{"formula": "MgO", "sg": "Fm-3m", "case": "Be on Mg's site, neutral, Be relaxed off the site", "xc": "hybrid DFT (HSE06)", "d(Be–O) for the 3 closest O neighboring Be or its starting site [Å]": 1.66, "Be–O stretching force constant for the 3 nearest O atoms among the neighbors of Be and of its initial site [eV/Å²]": 4.1, "Be–O distance (4th to 6th nearest O among the neighbors of Be and of its initial site) [Å]": 2.56, "longitudinal spring constant between beryllium and its 4th through 6th nearest oxygen atoms among the neighbors of its relaxed and initial positions [eV/Å²]": -2.7}
{"formula": "antiphase boundary on (0 1 1) with displacement vector 1/2[1 0 0] in fluorite AuAl2", "xc": "LAK + Landauer transport", "remark": "the same calculation in r2SCAN missed its lab check on pure metals' clean boundaries", "specific resistance [fΩ m²]": 0.638, "⟨R⟩, average electron reflection probability [%]": 31.5, "Landauer G/A [×10¹⁵ S/m²]": 0.4929}
{"formula": "low-density a-InGaZnO4 (ρ = 4.75 g/cm³)", "case": "O atom (bonded to 1 In and 2 Ga at 1.83 to 2.27 Å), sample 3, generated by quenching, no defect introduced", "xc": "DFT (r2SCAN)", "remark": "such values missed their lab check; a learned potential made the glass", "nuclear quadrupole coupling constant C_Q of ¹⁷O [MHz]": 5.00, "EFG asymmetry parameter η": 0.41}
{"formula": "(001)-oriented silicon substrate with a clean 2×1 germanium cap three atomic layers thick", "case": "reaction Ge2H6(g) → GeH3* + GeH3* (dissociative adsorption; the two halves go to facing atoms of two dimer rows) at whichever two nearby dimer atoms give the lowest path (bare Ge and bare Ge), periodic surface cell, 2.36 nm²", "xc": "r²SCAN+rVV10", "newly formed Ge–Ge bond length in the product (shorter of two) [Å]": 2.42, "d(Ge–Ge) in the product, longer of two new bonds [Å]": 2.42}
{"formula": "the reaction CH3Cl* → CH3* + Cl* on Mo(321)", "xc": "RPBE//rev-vdW-DF2", "Ea from the adsorbed reactant [eV]": 0.27, "ETS relative to the gas-phase reactant [eV]": 0.01}
{"formula": "intermetallic RhAl", "sg": "Pm-3m", "case": "N at a vacancy trap on the Rh sublattice, 4 Al and 1 Rh around N, counting Rh vacancy formation relative to pure Rh, N supplied by NH3 with loss of H2", "xc": "r²SCAN+rVV10 on rescaled r²SCAN geometries", "remark": "not checked against measurements", "dissolution energy neglecting zero-point vibrations [eV]": 3.45, "heat of solution with the ZPE correction calculated in r2SCAN [eV]": 3.03}
{"formula": "WOCl4 + AlH(CH3)2 → WH(O)Cl3 + Al(CH3)2Cl (gas-phase ligand exchange)", "xc": "transition-state theory with Eckart tunneling on ωB97M-V//ωB97X-D3(BJ)", "remark": "not checked against measurements; in ωB97M-V at 300 °C it's limited by collisions, so only an upper bound; one step's saddle wasn't found in DFT; overstated, as the saddle lies below the reactants", "log10 of the reaction efficiency k/k_coll at 100 °C in the high-pressure limit": 0.0, "log10 of the reaction efficiency k/k_coll at 200 °C in the high-pressure limit": 0.0, "log10 of the reaction efficiency k/k_coll at 300 °C in the high-pressure limit": 0.0, "log10 of the reaction efficiency k/k_coll at 400 °C in the high-pressure limit": 0.0}
{"formula": "ordered Hf0.5Zr0.5O2", "sg": "Cmmm", "case": "interstitial As (As_i)", "xc": "r²SCAN with HSE06 band edges", "remark": "a lower state may be missing; a charge may not be stable; the host's gap may be too narrow; the carriers probably lie mostly on the host's atoms", "transition level ε(3-/4-) measured from the VBM [eV]": 4.71, "transition level ε(3-/4-) measured down from the CBM [eV]": 0.59}
{"formula": "aqueous-phase hydrolysis of the Si-Sn linkage by water in the Si(OH)3-SnH3 cluster representing SiGeSn", "case": "associative reaction in pure water with 3 more waters included explicitly", "xc": "LC-ωPBE-D3(BJ)/SMD//B3LYP-D4", "remark": "this method missed its lab check", "G_rel of intermediate 3 (bond cleaved, new substituent on the central atom, 25 °C, zero at isolated reactants) [kJ/mol]": 67.9, "Gibbs free energy of TS4 (Si–O cleavage and H transfer) relative to the separated reactants at 25 °C [kJ/mol]": 82.1, "Gibbs energy of the fourth intermediate relative to the separated reactants (with the bond broken and a new group on the center, 25 °C) [kJ/mol]": 35.5, "free energy ΔG at 25 °C of transition state 5 (transfer of hydrogen) relative to the free reactants [kJ/mol]": 32.3, "ΔGPC relative to isolated reactants (T = 25 °C) [kJ/mol]": -73.5}
{"formula": "beta-Si3N4", "sg": "P63/m", "case": "Mn on Si's site, charge -1, spin 2, about Cs symmetry, nucleus: Si with 4 N at 1.69 to 1.75 Å, 3.1 Å from the atom with the most spin, mean of 2 alike", "xc": "hybrid DFT (HSE06)", "spin density integrated over the atom's Voronoi cell [electrons]": 0.011, "s-orbital spin population in the atom's PAW sphere [electrons]": 0.002, "spin-up minus spin-down p occupation in the atom's PAW sphere [electrons]": 0.004, "d-orbital spin population in the atom's PAW sphere [electrons]": 0.003}
{"formula": "titanium nitride TiN", "sg": "Fm-3m", "xc": "DFT (r2SCAN)", "remark": "not checked against measurements", "bulk ballistic G/A along [10-1] (T = 300 K) [×10¹⁵ S/m²]": 1.26}
{"formula": "intermetallic NiAl", "sg": "Pm-3m", "case": "surface step running in the [011] direction on the (100) facet with aluminum termination, unreconstructed, one layer high, from the vicinal (6 -1 1) surface with terraces 12.2 Å wide, second lowest-energy edge termination in PBEsol at midway chemical potentials, whose least coordinated atom is Al with 6 neighbours, stoichiometric, for the Al atom with 13 neighbours within 2.98 Å", "xc": "DFT-PBEsol", "atomic shift from the bulk-truncated position perpendicular to the vicinal plane (positive toward the vacuum) [Å]": -0.06, "mean bond strain with respect to the bulk crystal [%]": -0.9}